Calculated properties

When CdFeCl14 (P1) is calculated with r2SCAN+rVV10, the hull distance is 96 meV per atom, the cohesive energy is 2.12 eV per atom and the crystallographic density Dx is 2.44 g cm⁻³.
We ran DFT (r2SCAN) on K2HBO2 (#36) and found that its effective mass of electrons is 2.30 m0.
We ran DFT (r2SCAN) on Ta4C2N (#166) and found that its K0 is 295 GPa.
When K3CaNi2F9 (potassium calcium nickel fluoride) (#164) is calculated with r2SCAN+U, the in-plane electron effective mass m*ab is 16 m0.
When Cs3Sc2US6 (C2/m) is calculated with r2SCAN+rVV10, the site-resolved magnetic moment (Sc) is 0.07 μ_B and the site-resolved magnetic moment (U) is 2.45 μ_B.
We ran r2SCAN shifted to the HSE06 gap with spin–orbit coupling on Y2GeAt2 (#166) and found that its refractive index n (λ → ∞) is 3.35, its optical permittivity ε_opt is 11.2, its refractive index at a wavelength of 589 nm is 2.58, its Δn(λ → ∞) is 0.607, its Δn at 589 nm is 1.382 and its photon energy at which the direct absorption coefficient reaches 1 μm⁻¹ is 1.00 eV.
We ran DFT (r2SCAN) on AgIr5S8 (silver iridium sulfide) (#216) (remark: metallic, and in good metals electrons carry most of the heat) and found that its Pugh's ratio B/G is 4.39, its longitudinal wave speed cL is 4.43 km s⁻¹, its vt is 1.85 km s⁻¹, its average sound velocity is 2.09 km s⁻¹, its θ_Debye is 239 K and its minimum lattice thermal conductivity is 0.66 W/mK.
We ran r2SCAN shifted to the HSE06 gap on Tb3CuSiSe7 (P63) and found that its refractive index n (λ → ∞) is 2.77, its optical permittivity ε_opt is 7.65, its refractive index at a wavelength of 589 nm is 2.99, its Δn(λ → ∞) is 0.075, its Δn at 589 nm is 0.115 and its photon energy at which the direct absorption coefficient reaches 1 μm⁻¹ is 2.86 eV.
When Ca5Cr3O13 (calcium chromium oxide) (#1) is calculated with r2SCAN+U shifted to the HSE06 gap, the refractive index for 589 nm light polarised at an angle of 14° to the b-axis is 1.95, the refractive index at 589 nm in a direction 14° from the a axis is 1.97 and the n (λ = 589 nm, E at 39° to c) is 2.07.
We ran r2SCAN+rVV10 on C24H26N4 (P-1) and found that its hull distance is 234 meV per atom, its cohesive energy is 4.86 eV per atom and its crystallographic density Dx is 1.27 g cm⁻³.
When BaPtGe2 (barium platinum germanide) (#63) is calculated with DFT (r2SCAN), the ρλ figure of merit along the worst transport axis is 47.7 ×10⁻¹⁶ Ω m².
We ran r2SCAN shifted to the HSE06 gap on Li2Sc2NpS6 (C2/m) and found that its refractive index n (λ → ∞) is 2.38, its optical permittivity ε_opt is 5.64, its refractive index at a wavelength of 589 nm is 2.51, its Δn(λ → ∞) is 0.199, its Δn at 589 nm is 0.248 and its V-number is 13.
When Zr6IrGe2 (zirconium iridium germanide) (#189) is calculated with DFT (r2SCAN), the imaginary part of the interband dielectric function at 3 eV is 14 and the imaginary part of the interband dielectric function at 5 eV is 10.
When TaPtCuZn intermetallic (#216) is calculated with DFT (r2SCAN), the NN Pt–Zn separation is 2.67 Å, the NN Ta–Cu separation is 2.67 Å and the NN Ta–Pt separation is 2.67 Å.
We ran DFT (r2SCAN) on BaCaAu2Ga2 intermetallic (#164) and found that its color coordinate L* is 84, its colour parameter a* is -7, its yellowness (b*) is 2 and its C* is 7.
When Bi3FeO7 (bismuth iron oxide) (#4) is calculated with hybrid DFT (HSE06), the highest Fe on-site moment magnitude within atom-centered spheres is 3.95 μ_B and the highest O on-site moment magnitude within atom-centered spheres is 0.16 μ_B.